Computed values

Task: estimate the PBEsol ΔSCF on r2SCAN+rVV10 geometries result for a surface Ir atom (bonded to 9 Ir, and to As of the adsorbate; 1.2 Å below the adsorbate-free surface's top heavy atom) beside intact adsorbed AsH3 on Ir(111), with a quarter layer of O in fcc hollows (2×2) (coverage 0.98 per nm²) (remark: its lab check passed, but had no case like this).
Answer: Ir 4f7/2 core-level binding energy relative to E<sub>F</sub> (calibrated against one experimental peak) 60.50 eV and Ir 4f7/2 CLS relative to the substrate component -0.30 eV